According to r2SCAN on HSE06 geometries, the complex formed by a substitutional Li impurity at the Ga site and a substitutional Mn impurity at the Ga site in wurtzite gallium nitride (P6_3mc) (charge 0, spin 1, about Cs symmetry, nucleus: Ga with 4 N at 1.93 to 2.01 Å, 3.2 Å from the atom with the most spin, mean of 2 alike) has a ⁶⁹Ga quadrupole coupling constant of 19.2 MHz and a Voronoi spin population of the atom of 0.009 electrons.